[r²SCAN] polar orthorhombic zirconia, -1.2% [100] uniaxial strain: longest distance from Zr to its first shell of neighbours = 2.260 Å, mean transverse strain = 0.303 %